Compound; Case; Functional; Remark; Result
SiO2 on Si(001) (model 2); Si dangling bond (backed by three Si, a model of the Pb1 centre) near the interface, 1.1 Å into the Si from interface 2, total charge 0, reaction: Si• + H2 → Si-H + H; HSE06 + transition-state theory with a kT/h prefactor; "one path at one site in one model; the released atom ends up bonded, not free; this method missed its lab check"; "log10 k_f (k_f in s⁻¹, ZPE-corrected) at 125 °C 1.3; log10 k_f (k_f in s⁻¹, ZPE-corrected) at 400 °C 6.3; log10 k_r (s⁻¹, ZPE-corrected, T = 125 °C) 6.2; log10 k_r (s⁻¹, ZPE-corrected, T = 400 °C) 9.2"
Si dangling bond back-bonded to two O atoms and one Si atom near the SiO2/Si0.75Ge0.25(110) interface (Si0.75Ge0.25 strained to Si); 1.4 Å into the amorphous SiO2 from interface 1, total charge 0, reaction: Si• + HCl → Si-Cl + H; HSE06 + transition-state theory with a kT/h prefactor; "one path at one site in one model; not checked against measurements"; "log10 k_f (k_f in s⁻¹, ZPE-corrected) at 125 °C 6.5; log10 k_f (k_f in s⁻¹, ZPE-corrected) at 400 °C 9.4; log10 k_r (s⁻¹, ZPE-corrected, T = 125 °C) 3.9; log10 k_r (s⁻¹, ZPE-corrected, T = 400 °C) 7.8"
O dangling bond (backed by one Si) near the interface of SiO2 on the polar faces of 4H-SiC; 3.3 Å into the amorphous SiO2 from interface 1, the Si face, (0001), of 4H-SiC against SiO2, total charge 0, reaction: O-H + H′2 → O-H′ + HH′; HISS + transition-state theory with a kT/h prefactor; "one path at one site in one model; the same calculation in HSE06 missed its lab check"; "log10 k_f (k_f in s⁻¹, ZPE-corrected) at 125 °C -29.1; log10 k_f (k_f in s⁻¹, ZPE-corrected) at 400 °C -11.7; log10 k_r (s⁻¹, ZPE-corrected, T = 125 °C) -30.0; log10 k_r (s⁻¹, ZPE-corrected, T = 400 °C) -12.3"
a Si dangling bond (backed by two Si and one O) near the interface of HfO2/SiO2 on Si(001); 0.5 Å into the Si from interface 4, the lower (001) face of Si against SiO2, total charge 0, reaction: Si• + H2O → Si-OH + H; r2SCAN+rVV10 + transition-state theory with a kT/h prefactor; "one path at one site in one model; the released atom ends up bonded, not free; not checked against measurements"; "log10 k_f (k_f in s⁻¹, ZPE-corrected) at 125 °C -2.3; log10 k_f (k_f in s⁻¹, ZPE-corrected) at 400 °C 4.2; log10 k_r (s⁻¹, ZPE-corrected, T = 125 °C) -5.1; log10 k_r (s⁻¹, ZPE-corrected, T = 400 °C) 2.5"
host O atom near the interface of a-SiO2 on a-InGaZnO4; 5.6 Å into the amorphous SiO2 from interface 2, total charge +1, reaction: among the atoms of O-H, a step that breaks O-H and forms O-H; HISS + transition-state theory with a kT/h prefactor; "one path at one site in one model; a more direct path may be much lower; not checked against measurements"; "log10 k_f (k_f in s⁻¹, ZPE-corrected) at 125 °C 7.8; log10 k_f (k_f in s⁻¹, ZPE-corrected) at 400 °C 10.1"